First-principles data

| Compound | Space group | System | Functional | Remark | Defect formation energy [eV] |
|---|---|---|---|---|---|
| InAs | P3m1 | In$_\text{i}^{0}$ center, As-rich limit, 36-atom supercell | DFT-PBEsol | doubtful | 1.95 |
| Sn$_{3}$Si$_{4}$ | Cm | O$_\text{i}^{0}$ center, Si-rich limit, 42-atom supercell | revPBE | doubtful: it includes the strain energy of another functional's geometry | -3.09 |
| InGa$_{3}$N$_{4}$ | P3m1 | V$_\text{N}^{0}$ center (site 3 of 4), 32-atom simulation cell, with respect to the elemental phases | DFT-PBEsol | - | 3.40 |
| GeSi$_{2}$N$_{4}$ | Cc | V$_\text{Si}^{0}$ center (site 1 of 2), 28-atom simulation cell, with respect to the elemental phases | SCAN | doubtful: it includes the strain energy of another functional's geometry | 9.84 |
| Ni4GeSi | Pmn21 | neutral Ge-on-Si antisite, 24-atom cell, from the pure elements | DFT-PBEsol | - | 0.76 |
| W$_{3}$GeSi$_{5}$ | Cm | V$_\text{Si}^{0}$ center (site 2 of 5), 27-atom simulation cell, with respect to the elemental phases | PET-MAD-S 1.6 (machine-learned potential) | - | 1.81 |
| Mg3Zn2O5 | R-3m | neutral Li interstitial, 40-atom cell, from the pure elements | MACE-MPA-0 (machine-learned potential) | - | 1.93 |
| Ta$_{2}$N | P-31m | V$_\text{N}^{0}$ center (site 1 of 2), Ta-rich limit, 27-atom supercell | PET-OMat-S (machine-learned potential) | - | 0.13 |
| YSc$_{6}$InN$_{8}$ | Cmmm | V$_\text{Sc}^{0}$ center (site 2 of 2), 32-atom simulation cell, with respect to the elemental phases | DFT-r2SCAN | doubtful: it includes the strain energy of another functional's geometry | 10.13 |
| YSc$_{3}$B$_{8}$ | P6/mmm | V$_\text{B}^{0}$ center (site 2 of 2), 24-atom simulation cell, with respect to the elemental phases | rev-vdW-DF2 | doubtful: it includes the strain energy of another functional's geometry | 2.75 |
| TaC | P63mc | neutral Ta vacancy (site 2 of 2), 32-atom cell, Ta-rich | DFT-r2SCAN | - | 4.08 |
| AlSb | P3m1 | H$_\text{i}^{0}$ center, 36-atom supercell at +2.25% equibiaxial strain parallel to (0001), Sb-rich growth conditions | DFT (LDA) | doubtful | 1.10 |
| Al$_{2}$AsSb | P-4m2 | Sb$_\text{As}^{0}$ center, 32-atom simulation cell, with respect to the elemental phases | DFT-PBEsol | - | 0.57 |
| In2PSb | P-4m2 | neutral In-on-P antisite, 32-atom cell, from the pure elements | DFT (LDA) | - | 1.62 |
| Sn$_{3}$SeTe$_{2}$ | P-3m1 | Te$_\text{i}^{0}$ center, 24-atom simulation cell, with respect to the elemental phases | DFT-PBE | doubtful: it includes the strain energy of another functional's geometry | 3.31 |
| 2H-WSe$_{2}$ | - | Li$_\text{i}^{0}$ center, Se-rich limit, 24-atom supercell | rev-vdW-DF2 | - | -0.05 |
| BiSbSe$_{3}$ | - | V$_\text{Se}^{0}$ center (next to 3 Bi and 3 Sb) in a sheet, 35-atom simulation cell, with respect to the elemental phases | DFT (LDA) | - | 1.79 |
| rutile IrO$_{2}$ | - | V$_\text{Ir}^{0}$ center, O-rich limit, 24-atom supercell | vdW-DF-cx | doubtful: it includes the strain energy of another functional's geometry | 0.41 |
| Zr2N2S | P63/mmc | neutral Zr interstitial, 40-atom cell, from the pure elements | DFT-PBE | doubtful: it includes the strain energy of another functional's geometry | 4.83 |
| alpha-CaF$_{2}$ | - | F$_\text{i}^{0}$ center, F-rich limit, 24-atom supercell | DFT-PBEsol | - | 1.12 |
| GeBi$_{3}$SbTe$_{7}$ | P3m1 | O$_\text{i}^{0}$ center, 36-atom simulation cell, with respect to the elemental phases | DFT (LDA) | doubtful: it includes the strain energy of another functional's geometry | -1.12 |
| Cd$_{3}$BeS$_{2}$Se$_{2}$ | Cmm2 | Be$_\text{i}^{0}$ center, 32-atom simulation cell, with respect to the elemental phases | DFT-PBEsol | - | 1.73 |
| BaSrTi$_{2}$O$_{6}$ | R3m | V$_\text{Ti}^{0}$ center (site 2 of 2), 30-atom simulation cell, with respect to the elemental phases | DFT-r2SCAN | doubtful: it includes the strain energy of another functional's geometry | 14.82 |
| GaAl$_{4}$Sb$_{5}$ | Imm2 | Ga$_\text{Al}^{0}$ center (site 1 of 2), 30-atom simulation cell, with respect to the elemental phases | MACE-MPA-0 (machine-learned potential) | - | 0.01 |
| Nb$_{4}$VS$_{8}$ | P6$_{3}$/mmc | S$_\text{i}^{0}$ center, 26-atom simulation cell, with respect to the elemental phases | SevenNet-l3i5 (machine-learned potential) | - | 2.28 |
| Cs$_{2}$PbO$_{3}$ | Cmcm | Cs$_\text{i}^{0}$ center, 36-atom simulation cell, with respect to the elemental phases | MACE-MPA-0+D3(BJ) (machine-learned potential) | - | 0.87 |
| willemite-II Si$_{3}$N$_{4}$ | I-43d | Si$_\text{N}^{0}$ center, Si-rich limit, 28-atom supercell | DFT (LDA) | doubtful: it includes the strain energy of another functional's geometry | 5.23 |
| HfTaTe$_{4}$ | P-3m1 | V$_\text{Ta}^{0}$ center, 24-atom simulation cell, with respect to the elemental phases | r2SCAN+D3(BJ) | - | 1.72 |
| ThCr2Si2-type BaRu$_{2}$As$_{2}$ | I4/mmm | Ba$_\text{i}^{0}$ center, 25-atom simulation cell, with respect to the elemental phases | DFT-r2SCAN | doubtful: it includes the strain energy of another functional's geometry | 3.72 |
| RhPt2 | P-3m1 | neutral Rh vacancy, under +1.5% of biaxial strain in the (0001) plane ({111} on the underlying cubic axes), 27-atom cell, Rh-rich | WC | doubtful: it includes the strain energy of another functional's geometry | 1.87 |
| rock-salt KCl | Fm-3m | neutral Cl vacancy, 32-atom cell, Cl-rich | DFT-PBE | doubtful | 4.46 |
| rock-salt LiBr | - | V$_\text{Li}^{0}$ center, Br-rich limit, 54-atom supercell | DFT-PBE | - | 0.76 |